Computed values

We ran r2SCAN on Y2Ru3RhSi4 (P-4m2) and found that its nearest neighbours (Ru–Si) is 2.36 Å, its nearest neighbours (Rh–Si) is 2.38 Å and its nearest neighbours (Y–Ru) is 3.15 Å.

We ran r2SCAN on SrAu4In6 intermetallic (#121) and found that its nearest neighbours (Au–In) is 2.68 Å and its nearest neighbours (Sr–Au) is 3.17 Å.

We ran r²SCAN+rVV10 on La6AlSe5 (C2/m) and found that its nearest neighbours (La–Al) is 3.06 Å and its nearest neighbours (La–Se) is 3.07 Å.

We ran r²SCAN+rVV10 on AcI2Br (#63) and found that its nearest neighbours (Ac–Br) is 3.06 Å and its nearest neighbours (Ac–I) is 3.40 Å.

We ran r²SCAN+rVV10 on C7H5CuN6S (P21/c) and found that its nearest neighbours (N–H) is 1.04 Å, its nearest neighbours (C–H) is 1.08 Å, its nearest neighbours (C–N) is 1.18 Å, its nearest neighbours (N–N) is 1.32 Å, its nearest neighbours (C–C) is 1.37 Å and its nearest neighbours (C–S) is 1.64 Å.

We ran r²SCAN+rVV10 on RbLiCe2Se4 (rubidium lithium cerium selenide) (#63) and found that its nearest neighbours (Li–Se) is 2.51 Å, its nearest neighbours (Ce–Se) is 2.94 Å and its nearest neighbours (Rb–Se) is 3.43 Å.

When La8GaAl2 intermetallic (#12) is calculated with r2SCAN, the nearest neighbours (La–Ga) is 3.15 Å and the nearest neighbours (La–Al) is 3.27 Å.

We ran r2SCAN on BaCu5As3 (Cmcm) and found that its nearest neighbours (Cu–As) is 2.43 Å, its nearest neighbours (Cu–Cu) is 2.45 Å and its nearest neighbours (Ba–As) is 3.30 Å.

When Y3TiAl8 intermetallic (#160) is calculated with r2SCAN, the nearest neighbours (Al–Al) is 2.69 Å, the nearest neighbours (Y–Al) is 3.12 Å and the nearest neighbours (Ti–Al) is 3.16 Å.

We ran r²SCAN+rVV10 on Ca2CoSi (calcium cobalt silicide) (#160) and found that its nearest neighbours (Co–Si) is 2.28 Å, its nearest neighbours (Ca–Co) is 3.02 Å and its nearest neighbours (Ca–Si) is 3.02 Å.

When SrCaZrTiO6 (#216) is calculated with r2SCAN, the nearest neighbours (Ti–O) is 1.94 Å, the nearest neighbours (Zr–O) is 2.06 Å, the nearest neighbours (Ca–O) is 2.83 Å and the nearest neighbours (Sr–O) is 2.83 Å.

When La3Ni4Ga4 (I-43m) is calculated with r2SCAN, the nearest neighbours (Ni–Ga) is 2.36 Å and the nearest neighbours (La–Ga) is 3.07 Å.

We ran r2SCAN on BaCu2Au9 (I41/amd) and found that its nearest neighbours (Cu–Au) is 2.67 Å and its nearest neighbours (Ba–Au) is 3.49 Å.

When Cs2RbPuCl6 (cesium rubidium plutonium chloride) (#14) is calculated with r²SCAN+rVV10, the nearest neighbours (Pu–Cl) is 2.71 Å, the nearest neighbours (Rb–Cl) is 3.14 Å and the nearest neighbours (Cs–Cl) is 3.44 Å.

When Sr2Rh3 intermetallic (#64) is calculated with r2SCAN, the nearest neighbours (Rh–Rh) is 2.55 Å and the nearest neighbours (Sr–Rh) is 3.12 Å.

We ran r²SCAN+rVV10 on Rb2BaCdAs2 (rubidium barium cadmium arsenide) (#26) and found that its nearest neighbours (Cd–As) is 2.83 Å, its nearest neighbours (Ba–As) is 3.26 Å and its nearest neighbours (Rb–As) is 3.28 Å.